| Crystal | Symmetry | System | Method | Result |
|---|---|---|---|---|
| B2 ScAg(110) slab | Pm-3m | film 4.9 angstroms in thickness | PW91 | work function φ 3.12 eV |
| InAlS3 | Cm | two-dimensional structure, 1-layer | PET-OMat-S+D3(BJ) (machine-learned potential) | ΔH_f -0.82 eV per atom |